Q: What does r²SCAN+rVV10 give for La5Ge2P2 [Cmce]?
A: The shear modulus G is 29.3 GPa, the Young's modulus is 76.7 GPa, the Poisson's ratio ν is 0.31, the theoretical density is 6.15 g/cc, the bulk modulus −V(∂P/∂V) is 67.2 GPa and the elastic anisotropy index Aᵁ is 1.2.